Q: What does SG4 give for ZrTiTa10 (C2/m) (remark: doubtful: it includes the strain energy of another functional's geometry)?
A: The E_mix (ref. TiTa₅ and ZrTa₅, both Cmmm) is 4.426 meV/atom.